Hf2Ge0.25Ni0.75 in I4/mcm, random alloy / DFT-r2SCAN / energy of mixing: 30.4 meV per atom / regular-solution interaction parameter: 0.486 eV per shared site / mass density: 12.77 g/cm³ / excess volume relative to Vegard's law: 0.5 %
V$_3$Si$_{0.25}$Ir$_{0.75}$ in Pm$\bar{3}$n, cubic, random solid solution / DFT-r2SCAN / energy of mixing: 3.9 meV per atom / regular-solution interaction parameter: 0.082 eV per shared site / total spin moment per atom: 0.00 μB per atom / mass density: 9.51 g/cm³ / excess volume relative to Vegard's law: -0.1 %
Lu$_2$TiSnO$_7$ in Fd$\bar{3}$m, cubic, random solid solution / DFT-r2SCAN / energy of mixing: 4.5 meV per atom / regular-solution interaction parameter: 0.100 eV per shared site / mass density: 7.95 g/cm³ / excess volume relative to Vegard's law: 0.4 %
Cr$_{0.75}$Mn$_{0.25}$B$_4$ in Pnnm, orthorhombic, random solid solution / DFT-r2SCAN / energy of mixing: 1.6 meV per atom / regular-solution interaction parameter: 0.042 eV per shared site / mass density: 4.39 g/cm³ / excess volume relative to Vegard's law: -0.1 %
LaSc$_{0.75}$Rh$_{0.25}$O$_3$ in Pnma, orthorhombic, random solid solution / DFT-r2SCAN / energy of mixing: -2.9 meV per atom / regular-solution interaction parameter: -0.078 eV per shared site / mass density: 6.25 g/cm³ / excess volume relative to Vegard's law: -0.3 %
AlP$_{0.492}$As$_{0.508}$ in F$\bar{4}$3m, cubic, random solid solution / DFT-r2SCAN / energy of mixing: 5.1 meV per atom / regular-solution interaction parameter: 0.041 eV per shared site / mass density: 3.07 g/cm³ / excess volume relative to Vegard's law: -0.1 %
Hg0.114Zn0.886Te in F-43m, random alloy / r²SCAN+rVV10 / energy of mixing: 4.1 meV per atom / regular-solution interaction parameter: 0.081 eV per shared site / mass density: 6.01 g/cm³ / excess volume relative to Vegard's law: -0.2 %
CaAg$_{0.25}$Pt$_{0.75}$Sb in Pnma, orthorhombic, random solid solution / DFT-r2SCAN / energy of mixing: 29.6 meV per atom / regular-solution interaction parameter: 0.473 eV per shared site / total spin moment per atom: 0.00 μB per atom / mass density: 8.10 g/cm³ / excess volume relative to Vegard's law: -0.3 %
SrBi$_{0.5}$Sb$_{1.5}$O$_6$ in P$\bar{3}$1m, trigonal, random solid solution / DFT-r2SCAN / energy of mixing: 3.6 meV per atom / regular-solution interaction parameter: 0.087 eV per shared site / mass density: 5.83 g/cm³ / excess volume relative to Vegard's law: 0.0 %
Sr$_2$Cr$_{0.5}$Al$_{0.5}$TaO$_6$ in Fm$\bar{3}$m, cubic, random solid solution / r²SCAN+U (remark: The cell didn't keep the structure that is given, since the atoms of one kind of site moved 0.14 Å together, so its values are those of a distorted form) / energy of mixing: 0.8 meV per atom / regular-solution interaction parameter: 0.031 eV per shared site / total spin moment per atom: 0.00 μB per atom / mass density: 6.78 g/cm³ / excess volume relative to Vegard's law: -0.1 %
Zr$_2$Si$_{0.5}$Rh$_{0.5}$ in I4/mcm, tetragonal, random solid solution / DFT-r2SCAN / energy of mixing: 28.4 meV per atom / regular-solution interaction parameter: 0.341 eV per shared site / total spin moment per atom: 0.00 μB per atom / mass density: 7.01 g/cm³ / excess volume relative to Vegard's law: -0.4 %
Fe$_{0.75}$Al$_{0.25}$BO$_3$ in R$\bar{3}$c, rhombohedral, random solid solution / r²SCAN+U / energy of mixing: 6.8 meV per atom / regular-solution interaction parameter: 0.182 eV per shared site / total spin moment per atom: 0.00 μB per atom / mass density: 4.08 g/cm³ / excess volume relative to Vegard's law: 0.1 %
Cu$_2$Cd$_{0.5}$Zn$_{0.5}$GeTe$_4$ in I$\bar{4}$2m, tetragonal, random solid solution / r²SCAN+rVV10 / energy of mixing: 1.0 meV per atom / regular-solution interaction parameter: 0.033 eV per shared site / mass density: 6.04 g/cm³ / excess volume relative to Vegard's law: 0.0 %
Bi$_2$S$_{2.25}$Se$_{0.75}$ in Pnma, orthorhombic, random solid solution / r²SCAN+rVV10 / energy of mixing: 5.9 meV per atom / regular-solution interaction parameter: 0.053 eV per shared site / mass density: 7.02 g/cm³ / excess volume relative to Vegard's law: 0.3 %
SrMo$_{0.25}$Ge$_{0.75}$O$_3$ in Pm$\bar{3}$m, cubic, random solid solution / r²SCAN+U / energy of mixing: -0.7 meV per atom / regular-solution interaction parameter: -0.020 eV per shared site / total spin moment per atom: 0.00 μB per atom / mass density: 6.18 g/cm³ / excess volume relative to Vegard's law: 0.4 %
NiMn$_{0.25}$Cu$_{0.75}$F$_6$ in R$\bar{3}$, rhombohedral, random solid solution / r²SCAN+U / energy of mixing: 10.3 meV per atom / regular-solution interaction parameter: 0.440 eV per shared site / total spin moment per atom: 0.25 μB per atom / mass density: 4.30 g/cm³ / excess volume relative to Vegard's law: 0.1 %